Computed values

tetragonal Ba₂Sr₄Bi₃O₂ [I4/mmm] was studied in MACE-MPA-0 (machine-learned potential) (remark: without LO-TO splitting), where its highest-frequency Γ mode without LO–TO splitting equals 301 cm-1. Within PET-OMat-S (machine-learned potential), tetragonal Mg₆RhAg [I4/mmm] (remark: without LO-TO splitting) is found to have a highest-frequency Γ mode without LO–TO splitting of 261 cm-1. Within MACE-MPA-0 (machine-learned potential), rhombohedral Mg₂Hf₂Pt₃ [R3̄m] (remark: without LO-TO splitting) is found to have a highest-frequency Γ mode without LO–TO splitting of 290 cm-1. Within MACE-MPA-0 (machine-learned potential), tetragonal Y₃PdZn₂ [P4/mmm] (remark: without LO-TO splitting) is found to have a highest-frequency Γ mode without LO–TO splitting of 132 cm-1. monoclinic La₂AlSi [P2₁/m] was studied in GGA-PBEsol (remark: without LO-TO splitting), where its highest-frequency Γ mode without LO–TO splitting equals 344 cm-1. monoclinic ZrPtSSe₃ [Cm] was studied in PET-OMat-S+D3(BJ) (machine-learned potential) (remark: without LO-TO splitting), where its highest-frequency Γ mode without LO–TO splitting equals 377 cm-1. Within r²SCAN, tetragonal Ti₄NiGe₃ [I4/mcm] (remark: doubtful; without LO-TO splitting) is found to have a highest-frequency Γ mode without LO–TO splitting of 333 cm-1. monoclinic Zr₂Ti₃Ge₄ [P2₁/c] was studied in SevenNet-0 (machine-learned potential) (remark: without LO-TO splitting), where its highest-frequency Γ mode without LO–TO splitting equals 244 cm-1.